First-principles data

[DFT-HSE06] O vacancy near the amorphous HfO2/amorphous In2O3 interface, 0.6 Å into the amorphous In2O3 from interface 1, at a site bonded to 1 Hf + 2 In (remark: one site in one model; this method missed its lab check): one third of the trace of the 115In hyperfine tensor A, atom with the most spin, charge state +1 = 2809.6 MHz